First-principles data

We ran DFT-HSE06 on PdCd2Ga in Fmmm and found that its heat of formation is -0.30 eV per atom. When HgZn2Te3 in C2 is calculated with r²SCAN+D3(BJ) (remark: doubtful: it includes the strain energy of another functional's geometry), the heat of formation is -0.31 eV per atom. When Na3TiF7 in R3m is calculated with PET-MAD-S 1.6+D3(BJ) (machine-learned potential), the heat of formation is -3.35 eV per atom. We ran RPA@r²SCAN on CaYNO in P4/mmm and found that its heat of formation is -2.52 eV per atom. When SnZn3Te4 in P-43m is calculated with PET-OMat-S (machine-learned potential), the heat of formation is -0.30 eV per atom. We ran DFT-r2SCAN on TaTiMo2P4 in Pmm2 and found that its heat of formation is -0.91 eV per atom. We ran DFT-HSE06 on BaLu2O4 in Fd-3m and found that its heat of formation is -3.41 eV per atom. When Ta2Cr3Mn in R-3m is calculated with SOGGA, the heat of formation is -0.15 eV per atom. When Ag2ZnGeTe4 in I-4 is calculated with DFT-r2SCAN, the heat of formation is -0.22 eV per atom. When NiCuSb2 in P-3m1 is calculated with rSCAN (remark: doubtful: it includes the strain energy of another functional's geometry), the heat of formation is -0.13 eV per atom. When TiIrPtAu in Pmmm is calculated with DFT-HSE06, the heat of formation is -0.62 eV per atom. We ran SCAN on HfHgS2 in R-3m and found that its heat of formation is -1.30 eV per atom. When Nb4VZn in Amm2 is calculated with PET-OMAD-S (machine-learned potential), the heat of formation is 0.03 eV per atom. When Mg2CdZnS4 in R3m is calculated with DFT-r2SCAN, the heat of formation is -1.19 eV per atom. We ran PET-OMat-S (machine-learned potential) on PbSi4GeC4 in Cm and found that its heat of formation is 0.32 eV per atom. We ran DFT-PBEsol on Mg2ZnTe3 in P63/mcm and found that its heat of formation is -0.64 eV per atom. We ran rSCAN on CaCO3 in Imm2 (remark: doubtful: it includes the strain energy of another functional's geometry) and found that its heat of formation is -2.42 eV per atom. When CaCO3 (limestone (calcite), R-3c) is measured, the formation enthalpy is -1206.9 kJ/mol (298.15 K). When KMgBiCl6 in P312 is calculated with r²SCAN+D3(BJ)-ATM, the heat of formation is -1.81 eV per atom. We ran DFT-HSE06 on YIn2GaN4 in Pmm2 and found that its heat of formation is -0.43 eV per atom. We ran MACE-MPA-0+D3(BJ) (machine-learned potential) on In4SOTe4 in Imm2 and found that its heat of formation is -0.34 eV per atom. When LaInSe2 in Pmn21 is calculated with DFT-PBEsol, the heat of formation is -1.36 eV per atom. When Sr2ZnO2I2 in C2/m is calculated with DFT-PBEsol, the heat of formation is -2.10 eV per atom. We ran DFT-PBEsol on Ca4IrRh3Ag2 in Cm and found that its heat of formation is -0.25 eV per atom. We ran rev-vdW-DF2 on VTi3C4 in I4/mmm (remark: doubtful: it includes the strain energy of another functional's geometry) and found that its heat of formation is -0.88 eV per atom.